Simulation summary

r2SCAN with HSE06 band edges predicts that W on Nb's site in KNaLaNbO5 [P4/nmm] has a (0/+) donor level above the valence band of 4.23 eV, a (0/+) donor level below the conduction band of 0.84 eV, a (-/0) acceptor level above the valence band of 4.96 eV and a (-/0) acceptor level below the conduction band of 0.11 eV.
r2SCAN with spin–orbit coupling gives IrNi5 [P-62m] a m_orb(Ir) for M ∥ c of 0.103 μ_B and a mL(Ir) with spins along the a direction of 0.145 μ_B.
r2SCAN+U+rVV10 shifted to the HSE06 gap predicts that RuFe2I8 [C2/m] has an energy at which direct absorption first reaches 10 per micrometre of 1.91 eV and a direct absorption coefficient at 589 nm of 6.5 per μm.
HSE06 with spin–orbit coupling gives valence-band holes in NiSrTeO6 [P312] (remark: The holes are so heavy that they may hop rather than move in bands, which the calculation assumes) a 900 K Seebeck coefficient when doped to 1e+18 carriers per cubic centimeter of 887 μV K⁻¹, a 900 K Seebeck coefficient when doped to 1e+19 carriers per cubic centimeter of 689 μV K⁻¹, a 900 K Seebeck coefficient when doped to 1e+20 carriers per cubic centimeter of 491 μV K⁻¹ and a 900 K Seebeck coefficient when doped to 1e+21 carriers per cubic centimeter of 292 μV K⁻¹.
r2SCAN with spin–orbit coupling gives Nb7LaO12 [P21/c] (remark: The undoped crystal's own electrons and holes change the coefficient by 10 μV/K or more up to 10¹⁹ per cm³ at 600 K and up to 10²⁰ at 900 K, and the second set's often at heavier doping and lower temperature too. Those values hang on the gap, and on giving electrons and holes the same relaxation time. r2SCAN usually makes a gap too narrow) an intrinsic Seebeck coefficient along the direction of highest electrical conductivity at 300 K of 22 μV K⁻¹, an intrinsic Seebeck coefficient along the direction of highest electrical conductivity at 600 K of 84 μV K⁻¹, an intrinsic Seebeck coefficient along the direction of highest electrical conductivity at 900 K of 64 μV K⁻¹, an intrinsic thermopower along the second most conductive direction at 600 K of 53 μV K⁻¹ and an intrinsic thermopower along the second most conductive direction at 900 K of 16 μV K⁻¹.
HSE06 predicts that a random alloy of B0.946Ga0.054N [P63/mmc] (remark: The cell didn't keep the structure that is given, since its layers have bonded to each other (one Ga-N contact between them has closed from 3.33 to 2.06 Å), so its values are those of a distorted form) has a calculated fundamental gap including spin–orbit effects of 5.31 eV.
r²SCAN predicts that the Mössbauer hyperfine parameters of 193Ir in Al3Ir2NiZrHf2 [Amm2] has a quadrupolar splitting for Ir of 6.70 mm/s, an Ir-site Vzz of 43.4 ×10²¹ V/m² and a quadrupole asymmetry parameter for iridium of 0.03.
r2SCAN with spin–orbit coupling gives Ta2GdK2RbO8 [P-3m1] a m_orb(Gd) for M ∥ c of 0.015 μ_B and a mL(Gd) with spins along the a direction of 0.016 μ_B.
r2SCAN+rVV10 predicts that Cs8I3Br4 [C2/m] has a hole effective mass at 2° from the normal to the ab plane of 3.2 mₑ and a hole mass mh (⊥ to that direction) of 2.9 mₑ.
r²SCAN gives Co2Pt [Immm] a quadrupole asymmetry parameter for cobalt of 0.08, a Pt-site Vzz of -10.5 ×10²¹ V/m² and a quadrupole asymmetry parameter for platinum of 0.89.
r2SCAN with spin–orbit coupling predicts that SnMnKI5 [C2/c] has a mL(Mn) with the spin axis along [1 0 0.24] of 0.030 μ_B and a μ_orb of Mn (spins ∥ b) of 0.029 μ_B.
HSE06 with spin–orbit coupling predicts that Ca5Te4Se [Immm] has a σaa/τ at zero doping and T = 900 K of 2.2e-05 ×10¹⁸ per Ω m s, a conductivity-to-relaxation-time ratio (undoped, b direction, 900 K) of 2e-05 ×10¹⁸ per Ω m s and an undoped conductivity σ along lattice vector c divided by scattering time τ at 900 K of 1.6e-05 ×10¹⁸ per Ω m s.
r2SCAN with spin–orbit coupling gives Zn4CoY5 [P4/mmm] a magnetic anisotropy constant K of -0.065 MJ/m³ and a magnetic anisotropy ΔE of -0.089 meV per magnetic atom.
DD-RSH-CAM gives a vacant S site in MgCu2SiTe3S [Cm] a (-/0) acceptor level above the valence band of 1.59 eV, a (-/0) acceptor level below the conduction band of 0.38 eV, a (2-/-) double acceptor level above the valence band of 1.82 eV and a (2-/-) double acceptor level below the conduction band of 0.15 eV.
r2SCAN with HSE06 band edges gives Nb on Zr's site in Mg4ZrN4 [P-1] (in the growth that favours it most) (remark: further charges may be stable; Its formation energy is below zero at every Fermi level, so either the crystal takes up this defect in bulk, or a competing phase that would limit it isn't listed) a defect formation energy E^f for a mid-gap Fermi level of -1.43 eV.
r²SCAN predicts that the 197Au Mössbauer spectrum of Sc4Ag3Au [P4/mmm] has a quadrupolar splitting for Au of -0.62 mm/s, an Au-site Vzz of -5.82 ×10²¹ V/m² and a quadrupole asymmetry parameter for gold of 0.00.
HSE06 predicts that C on N's site in GaAl3N4 [Pm] (site 1a at 0.39 0 1.0) has a (-/0) acceptor level above the valence band of 1.48 eV and a (-/0) acceptor level below the conduction band of 3.45 eV.
HSE06 gives PmBiO2Br2 [P4mm] (remark: 4f levels left out) a calculated fundamental gap including spin–orbit effects of 2.77 eV and a calculated minimum direct band gap with spin-orbit coupling of 3.11 eV.
HSE06 with spin–orbit coupling predicts that valence-band holes in Bi4Te3S3 [R3m] has a 300 K Seebeck coefficient when doped to 1e+21 carriers per cubic centimeter of 44 μV K⁻¹.
r²SCAN predicts that Au3TiLa2Ge4 [P-4m2] has a spin-wave exchange stiffness D of 313 meV Å² and an Aex of 0.67 pJ/m.
r²SCAN predicts that PtNiLa4 [P21/m] has a maximum ρλ over the transport axes of 42.2 ×10⁻¹⁶ Ω m².
r²SCAN gives Ba3In2O6 [I4/mmm] an average linear coefficient of thermal expansion (CTE) at 100 K of 9.0 10⁻⁶/K, an average linear coefficient of thermal expansion (CTE) at 200 K of 12.1 10⁻⁶/K, an average linear coefficient of thermal expansion (CTE) at 300 K of 13.3 10⁻⁶/K, an average linear coefficient of thermal expansion (CTE) at 400 K of 13.9 10⁻⁶/K, an average linear coefficient of thermal expansion (CTE) at 500 K of 14.2 10⁻⁶/K and an average linear coefficient of thermal expansion (CTE) at 700 K of 14.5 10⁻⁶/K.
r2SCAN+rVV10 gives Fe(110) on TiO2(110) (rutile type) (remark: this method failed a lab check: a work of adhesion's change between two substrates) an interfacial cleavage energy of 1.73 J/m^2, a work of adhesion (limited to the metal's work of cohesion) of 1.73 J/m^2 and a wetting angle of 113 deg.
r2SCAN+rVV10 shifted to the HSE06 gap gives C24H12B2N4S4 [P-1] a real part of the complex refractive index at 589 nm of 2.56.